DFT results

According to a collision-limit estimate on ωB97M-V//PBE0-D3(BJ), the gas-phase reaction CoI → Co + I (remark: not checked against measurements; spin-orbit coupling is treated only roughly) has a common logarithm of an upper bound on the high-pressure-limit rate constant in s⁻¹ at 200 °C of -10.7, a common logarithm of an upper bound on the high-pressure-limit rate constant in s⁻¹ at 300 °C of -6.2 and a common logarithm of an upper bound on the high-pressure-limit rate constant in s⁻¹ at 400 °C of -3.1.
According to r2SCAN meta-GGA, oxygen vacancy near the interface of germanium (001) with Al2O3 (in amorphous Al2O3, 3.5 Å from interface 1 (Al2O3 on the top Ge(001) surface), site bonded to 3 Al) (remark: one site in one model; one charge is only metastable; the same calculation in HSE06 missed its lab check) has a trap energy ET − EV for the +1/0 transition, referenced to the Ge valence band of 0.47 eV.
According to HSE06-D3(BJ)//r2SCAN+rVV10, the reaction Ga* + F* + CH4(g) → Ga(CH3)* + HF(g) at a top Ga atom (originally bonded to 5 F) on fivefold-coordinated site on GaF3(01-12) (simulation cell with a 2.01 nm² cross-section parallel to the surface) (remark: not checked against measurements; a state may be metastable) has a reaction energy of ligand uptake of 1.54 eV.
At the HSE06 ΔSCF on r2SCAN geometries level, an O atom (of a hydroxyl; neighbours Zn at 1.98 Å (which has 5 O), In at 2.23 Å (5 O), In at 2.38 Å (6 O); H at 0.973 Å; 0.97 Å from the defect) at interstitial H (charge -1; as a hydroxyl; nearest metals Zn at 2.4 Å, In at 2.6 Å, In at 2.6 Å, In at 3.0 Å and In at 3.0 Å) in amorphous oxide with a metal composition of In:Ga:Zn = 4:2:3 (remark: a learned potential made the glass; it may ionize in a larger cell; metals trap two of the electrons, and in HSE06 such forms are almost never as stable as charge +1; includes a lasting rearrangement of the glass; without the cell's charged background, about 0.2 eV higher per unit of positive charge) shows an O 1s BE shift vs. mean O BE of the defect-free film of 1.24 eV.
At the transition-state theory on HSE06-D3(BJ)//r2SCAN+rVV10 level, the reaction [C5H7O2]* + HfCp2Cl2 → Cl* + [C5H7O2]Hf(C5H5)2Cl (HfCp2Cl2 = dichlorobis(cyclopentadienyl)hafnium) at a full inhibitor layer of acetylacetone (enol) (bound by Hacac + NH2* → C5H7O2* + NH3; 3.4 per nm²) on a-Si3N4 with an areal density of 4.3 per nm² for NH2 and 4.3 per nm² for NH (1.16 nm² slab cell, gas phase at 10 Pa) (remark: not checked against measurements; from a constrained structure, not a true saddle; its edge-sharing tetrahedra may be unusually reactive; one patch of a glass that a learned potential made; the final products' energy is unknown; the slab has a lower form; with estimated vibrations) shows a lg(r_net / s⁻¹) per site, competing pathways excluded, T = 150 °C of -63.5, a lg(r_net / s⁻¹) per site, competing pathways excluded, T = 250 °C of -51.9 and a lg(r_net / s⁻¹) per site, competing pathways excluded, T = 350 °C of -43.9.
At the ωB97M-V//ωB97X-D3(BJ) (ωB97X-V for some structures) level, an intermediate species in the vapor-phase ligand exchange of WOF4 with AlH3 producing WH(O)F3 and AlH2F (singlet, both breaking and forming bonds present) (remark: not checked against measurements) shows a H(298 K) − ΣH(free reactants, 298 K) of -127.7 kJ/mol.
At the B2GP-PLYP-D3(BJ)//ωB97X-D3(BJ) level, the gas-phase dissociative electron attachment e⁻ + SiHMeCl → SiHMe + Cl⁻ (remark: not checked against measurements) shows a thermodynamic threshold (T = 0 K) of 0.27 eV.
According to transition-state theory on HSE06-D3(BJ)//r2SCAN+rVV10 with a ωB97M-V cluster correction, the reaction O-WCl4* + H2O → O-WCl3(OH)* + HCl (co-reactant's ligand exchange; following O-H* + WCl5 → O-WCl4* + HCl; the grafted W is bonded to one O and one OH of the surface) on hydroxylated (101) surface of α-cristobalite SiO2, 4.9 OH nm⁻², all single silanols (cell cross-section 1.63 nm² parallel to the surface) (remark: r2SCAN+rVV10 missed its lab check on barriers; the products lie above the transition state; the saddle may be that of another motion) has a log10 of the rate in s⁻¹ per unoccupied site for gas-phase reactant at 1 Torr crossing the barrier at 400 °C of 4.2, a lg(k/s⁻¹), adsorbed state → TS, at 100 °C of -0.5, a lg(k/s⁻¹), adsorbed state → TS, at 200 °C of 2.4, a lg(k/s⁻¹), adsorbed state → TS, at 300 °C of 4.3 and a lg(k/s⁻¹), adsorbed state → TS, at 400 °C of 5.7.
According to r2SCAN+rVV10, a single Mg atom on freestanding graphene with a double vacancy (remark: not checked against measurements; leaving the opening costs more) has a ΔE‡ for passage through the sheet from the most stable site of 0.91 eV.
At the HSE06 hybrid DFT level, a Si–N defect pair (Si_Hf–N_i) in m-hafnia (charge 0, spin 1/2, about C1 symmetry, nucleus: Hf with 6 O at 2.03 to 2.21 Å and 1 N at 2.32 Å, 2.32 Å from the atom with the most spin) (remark: this charge is never the stable one; the isotropic part lacks core polarization) shows a smallest-magnitude principal value of the ¹⁷⁷Hf hyperfine tensor of -11.2 MHz, an intermediate-magnitude principal value of the ¹⁷⁷Hf hyperfine tensor of -13.1 MHz and a ¹⁷⁷Hf A-tensor eigenvalue of largest magnitude of -15.3 MHz.
At the r2SCAN meta-GGA level, an O atom (bonded to 1 In and 2 Zn at 2.00 to 2.05 Å) in amorphous oxide with a metal composition of In:Ga:Zn = 5:1:6 (no defects, quench #4) (remark: such values missed their lab check; a learned potential made the glass) shows a ¹⁷O quadrupolar coupling constant C_Q of -4.01 MHz and a η (EFG) of 0.51.
At the PBE0-D3(BJ)//ωB97X-D3(BJ) level, gaseous WSCl⁺ (triplet, cation of: chlorosulfidotungsten) (remark: the singlet is spin-contaminated, so the true gap is probably about twice this) shows a relative electronic energy of the singlet (triplet = 0) of 0.35 eV.
At the rev-vdW-DF2 level, one Cu atom filling a single Co vacancy 4.1 Å beneath the Al/Co-terminated (110) facet of CoAl (remark: this method missed its lab check on pure metals) shows a substitution energy ΔE_sub (Cu source: solid Cu, Co sink: bulk ferromagnetic Co) of 1.00 eV.
At the PW6B95-D3(BJ)//ωB97X-D3(BJ) level, the gas-phase ligand exchange Ti(CH3)Cl3 + Si2H6 → TiHCl3 + CH3SiH2SiH3 (remark: not checked against measurements) shows an activation enthalpy ΔH‡ at 298 K for the singlet pathway from isolated reactants of 99.4 kJ/mol.
According to r2SCAN+rVV10//rev-vdW-DF2, the reaction Ir(MeCp)(chd)* + O* → Ir(cyclo[CH2CHCHCHCHCH])(MeCp)* + OH* on Ir(111) (chd: 1,3-cyclohexadiene) (remark: the same calculation in rev-vdW-DF2 missed its lab check) has an Ea relative to separately adsorbed reactants of 1.52 eV.
According to rev-vdW-DF2, CH2(ads) → CH(ads) + H(ads) on the W(110) surface has a C-H bond length in the transition state (breaking bond) of 1.46 Å, an imaginary frequency of the transition state (magnitude, rigid slab) of 834 cm^-1, a net Bader charge of the adsorbate at the transition state of -1.01 e and a change in forward activation energy on including zero-point energy of -0.09 eV.
At the scalar-relativistic r2SCAN level, the Ge–Pt pair (neutral atoms, isolated) (μ < 0 if Pt is δ−, lowest-energy electronic solution found) shows an electric dipole moment at an internuclear distance of 0.35 Å of -0.12 D, an electric dipole moment at an internuclear distance of 0.4 Å of 0.31 D, an electric dipole moment at an internuclear distance of 0.45 Å of -2.84 D, an electric dipole moment at an internuclear distance of 0.5 Å of -4.52 D, an electric dipole moment at an internuclear distance of 0.6 Å of -3.62 D and an electric dipole moment at an internuclear distance of 0.7 Å of -2.84 D.
At the DFT (PBEsol) level, Sb on As's site in zinc-blende GaAs [F-43m] (neutral) shows a distance between Sb and its 4 nearest Ga neighbours of 2.59 Å and a Sb–Ga stretching force constant for the 4 nearest Ga neighbors of 6.5 eV/Å².
At the r2SCAN+rVV10 level, perovskite-structured SrTiO3 ((001) film clamped to the lattice of SrMoO3, space group Ima2, pseudocubic axes a ≤ b) (remark: not checked against measurements) shows a lattice constant a of 3.961 Å, a b-axis lattice constant of 3.961 Å, a lattice constant c of 3.852 Å, a volume per formula unit of 60.43 Å3 and an average bond angle at the anions bridging octahedra of 170.2 degrees.
At the HSE06 on r2SCAN+rVV10 geometries level, polar orthorhombic Hf0.5Zr0.5O2 (space group 29) with cation-site Pb at 3.12% and compensating O vacancies on 1.56% of the O sublattice (zero pressure, one Zr16Hf15PbO63 SQS) (remark: not checked against measurements) shows a theoretical electronic band gap (counting any defect levels) of 4.3 eV.
According to PBEsol + Landauer transport, fluorite CoSi2 Σ11 (113)[1-10] STGB containing Si substituted for Co (solute concentration per unit boundary area: 1.07 nm⁻²) (remark: the same calculation in r2SCAN missed its lab check on pure metals' clean boundaries; the solute hardly binds there; the solute's site lies off the boundary plane; may not be converged) has a ΔRA relative to the clean boundary of 0.050 fΩ m², an area-normalized resistance of 1.92 fΩ m², an electron reflection coefficient R (mean) of 60.9 % and a Landauer conductance per unit cross-sectional area of 0.3169 ×10¹⁵ S/m².
At the r2SCAN on r2SCAN+rVV10 geometries level, one Ar atom in hydrogen-free a-SiOC containing 9 at.% carbon (Si42C10O64 cell) (bottleneck of one cell, ring = 6 Si + 1 C + 5 O, d(bottleneck center–nearest atom) = 1.79 Å in the unperturbed host, guest–host d_min = 2.44 Å for Ar···O) (remark: not checked against measurements; the glass is a bond-switching model) shows an activation energy for permeation, from the gas phase to the top of the easiest path through the glass of 3.34 eV and an overall diffusion barrier along the optimal minimum-energy path (MEP) through the glass, referenced to the lowest-energy site of 3.43 eV.
At the HSE06+rVV10 on r2SCAN+rVV10 geometries level, one Ti atom on free-standing pristine monolayer GaS (remark: the same calculation in r2SCAN+rVV10 missed its lab check; a lower state that displaces an atom of the sheet isn't counted) shows an Eb at the lowest-energy site, relative to the free atom (positive = bound) of 1.85 eV.
According to rev-vdW-DF2, the reaction HBr* → Br* + H* on Si-terminated C54-TiSi2(111) precovered with 18.4 Si per nm² (1.36 nm² cell) (remark: not checked against measurements; the surface itself rearranges; the layer rearranges into a lower form than its reference; an adsorbed state may be short-lived; the layer is metastable) has a ΔEr (each adsorbed species calculated separately) of -1.89 eV.